Calculated properties

Ru4CoAl5 (space group P4/mmm) was studied in PBEsol+DMFT, where its largest lasting moment of a d shell in the paramagnet equals 0.151 μB, its largest instantaneous moment of a d shell equals 1.398 μB and its mass enhancement of the quasiparticles equals 1.226.
Within PBEsol+DMFT, NbVAu8 (space group Cmmm) is found to have a largest lasting moment of a d shell in the paramagnet of 1.142 μB, a largest instantaneous moment of a d shell of 2.229 μB and a mass enhancement of the quasiparticles of 1.594.